Calculated properties

compound; system; theory; remark; principal ¹³C hyperfine value (smallest in size) [MHz]; principal ¹³C hyperfine value (middle in size) [MHz]; principal ¹³C hyperfine value (largest in size) [MHz]; core-polarization part of the isotropic ¹³C hyperfine coupling [MHz]
cubic diamond (C); Be_C–B_C center, charge 0, spin 1/2, about Cs symmetry, nucleus: C with 3 C at 1.49 to 1.54 Å and 1 Be at 1.60 Å, 2.76 Å from the atom with the most spin, mean of 2 alike; DFT-HSE06; probably depends on the cell's size; 1.43; 2.12; 24.6; -8.22